Calculated properties

Compound  Space group  Case  Method  Ionization energy [eV]
(010)-oriented AlAuTe2 surface  Ibam, #72  terminated by Te over AuAl, from the bulk band edges  r²SCAN+rVV10  5.12